BaVPO6 (P312) by RPA@r²SCAN -> E_form -2.5 eV per atom
Ta₃CN₂ (Cm) by r²SCAN -> E_form -1.0 eV per atom
Rb₂MgGeO₄ (I4̄) by LDA -> E_form -2.3 eV per atom
barium copper oxide Ba₂Cu₃O₅ (Cmmm) by SevenNet-0 (machine-learned potential) -> E_form -1.4 eV per atom